First-principles data

Within r2SCAN, TaNb14Pd in Cmmm is found to have an interband imaginary permittivity ε″ at 3 eV of 19 and an interband imaginary permittivity ε″ at 5 eV of 17.
Co3AuSi6 in R-3m, #166 was studied in r2SCAN, where its interband imaginary permittivity ε″ at 0.5 eV equals 41, its interband imaginary permittivity ε″ at 0.75 eV equals 30, its interband imaginary permittivity ε″ at 1 eV equals 17, its interband imaginary permittivity ε″ at 1.25 eV equals 14, its interband imaginary permittivity ε″ at 1.5 eV equals 11 and its interband imaginary permittivity ε″ at 2 eV equals 10.
Y4Sb2PTe in P2/m, #10 was studied in r²SCAN+rVV10, where its interband imaginary permittivity ε″ at 3 eV equals 10 and its interband imaginary permittivity ε″ at 5 eV equals 9.7.
Within r2SCAN, TaRu2Pt in P4/mmm, #123 is found to have an interband imaginary permittivity ε″ at 0.5 eV of 60, an interband imaginary permittivity ε″ at 0.75 eV of 44, an interband imaginary permittivity ε″ at 1 eV of 29, an interband imaginary permittivity ε″ at 1.25 eV of 27, an interband imaginary permittivity ε″ at 1.5 eV of 25 and an interband imaginary permittivity ε″ at 2 eV of 35.
Within r2SCAN, SrIrGeSi2 in I4mm, #107 is found to have an interband imaginary permittivity ε″ at 0.5 eV of 62, an interband imaginary permittivity ε″ at 0.75 eV of 52, an interband imaginary permittivity ε″ at 1 eV of 39, an interband imaginary permittivity ε″ at 1.25 eV of 36, an interband imaginary permittivity ε″ at 1.5 eV of 33 and an interband imaginary permittivity ε″ at 2 eV of 13.
ScHfZnGa in F-43m was studied in r2SCAN, where its interband imaginary permittivity ε″ at 0.5 eV equals 31, its interband imaginary permittivity ε″ at 0.75 eV equals 29, its interband imaginary permittivity ε″ at 1 eV equals 35, its interband imaginary permittivity ε″ at 1.25 eV equals 35, its interband imaginary permittivity ε″ at 1.5 eV equals 33 and its interband imaginary permittivity ε″ at 2 eV equals 23.
Ag2ZnAl in P4/mmm, #123 was studied in r2SCAN, where its interband imaginary permittivity ε″ at 0.5 eV equals 14, its interband imaginary permittivity ε″ at 0.75 eV equals 20, its interband imaginary permittivity ε″ at 1 eV equals 5.5, its interband imaginary permittivity ε″ at 1.25 eV equals 8.8, its interband imaginary permittivity ε″ at 1.5 eV equals 23 and its interband imaginary permittivity ε″ at 2 eV equals 25.
Within r2SCAN, HgCd2 in I4/mmm, #139 is found to have an interband imaginary permittivity ε″ at 0.5 eV of 39, an interband imaginary permittivity ε″ at 0.75 eV of 37, an interband imaginary permittivity ε″ at 1 eV of 24, an interband imaginary permittivity ε″ at 1.25 eV of 40, an interband imaginary permittivity ε″ at 1.5 eV of 38 and an interband imaginary permittivity ε″ at 2 eV of 21.
Y2Ru3Al in P63/mmc was studied in r2SCAN, where its interband imaginary permittivity ε″ at 3 eV equals 17 and its interband imaginary permittivity ε″ at 5 eV equals 6.9.
La3Ga4Si6 in P-3m1, #164 was studied in r2SCAN, where its interband imaginary permittivity ε″ at 3 eV equals 18 and its interband imaginary permittivity ε″ at 5 eV equals 8.4.
LiMgPb2 in P4/mmm, #123 was studied in r2SCAN, where its interband imaginary permittivity ε″ at 0.5 eV equals 98, its interband imaginary permittivity ε″ at 0.75 eV equals 35, its interband imaginary permittivity ε″ at 1 eV equals 15, its interband imaginary permittivity ε″ at 1.25 eV equals 7.8, its interband imaginary permittivity ε″ at 1.5 eV equals 4.6 and its interband imaginary permittivity ε″ at 2 eV equals 2.1.
Ca2YPt in Amm2 was studied in r2SCAN, where its interband imaginary permittivity ε″ at 0.5 eV equals 55, its interband imaginary permittivity ε″ at 0.75 eV equals 50, its interband imaginary permittivity ε″ at 1 eV equals 37, its interband imaginary permittivity ε″ at 1.25 eV equals 28, its interband imaginary permittivity ε″ at 1.5 eV equals 19 and its interband imaginary permittivity ε″ at 2 eV equals 9.3.